DFT results

Calculations on monoclinic HfO2 with r2SCAN meta-GGA yield an electron effective mass of 1.60 electron masses.
Calculations on Mn9Te8 (P1) with r²SCAN+rVV10 yield an electron effective mass of 1.20 electron masses.
With r²SCAN+rVV10, we obtain for KTlGa2Cl8 (R-3) an electron effective mass of 1.00 electron masses.
Calculations on RuTe2 (Pa-3) with r2SCAN meta-GGA yield an electron effective mass of 0.29 electron masses.
With r²SCAN+rVV10, we obtain for C6H4Cl2CuN2 (P21/c) an electron effective mass of 7.80 electron masses.
With r²SCAN+rVV10, we obtain for C8H9BrN2O4 (P-1) an electron effective mass of 18.00 electron masses.
With r²SCAN+rVV10, we obtain for Cs2Pt3Po4 (Fmmm) an electron effective mass of 0.56 electron masses.
With r2SCAN meta-GGA, we obtain for NaAg3F6 (Amm2) an electron effective mass of 7.40 electron masses.